Computed values

## free-standing (100) slab of polar orthorhombic (Pca21) HfO₂ with 6 cation layers, polar axis ∥ c, biaxial strain ε = +3%, uncapped
r²SCAN+rVV10 results
remark: not checked against measurements; it may have no barrier to the lower form; only metastable
surface energy (mean of both faces, relative to the equally strained crystal): 1.86 J/m^2
E − E_bulk(monoclinic P21/c, unstrained): 651.1 meV per cation
energy relative to the most stable structure found for this film: 69 meV per cation
vacuum-level difference ΔE_vac between the two sides (absolute value): 0.00 eV